Computed values

formula	symmetry	case	theory	result
BaRh2GeAs	I4mm	biaxial ε_∥ = -1.5%, (001) plane	vdW-DF2	mean atomic volume 24 Å³/atom
Mg2AgAl	P63/mmc	-	PET-OMat-S (machine-learned potential)	ΔE_f -0.1 eV/atom
BiInTe2	R-3m	-	PBEsol	elastic constant C44 41.18 GPa; ν (Hill average) 0.249; aggregate compressional wave velocity V_P 3.023 km/s; transverse elastic wave velocity in the polycrystal 1.747 km/s; θ_D from the mean sound velocity 181.6 K
RaSrBr4	R-3m	-	TASK	conduction-band effective mass 0.74 m0